Simulation summary

We ran vdW-DF-cx on Ba1 Pt1 Te6 (P1̄) (remark: doubtful: it includes the strain energy of another functional's geometry) and found that its formation energy is -0.32 eV/atom.
When Sn3 Zn1 (I4/mmm) is calculated with rev-vdW-DF2, the volume is 24.9 Å³/atom.
When tin carbide (P3m1) ((0001) in-plane biaxial strain of +2.4%) is calculated with r2SCAN+D3(BJ)-ATM (remark: doubtful), the mean electronic relative permittivity is 10.05 and the long-wavelength refractive index (mean over directions) is 3.170.
We ran PBEsol+U on Cr1 K2 O2 (P3̄m1) and found that its net magnetic moment is 0.60 μB/atom.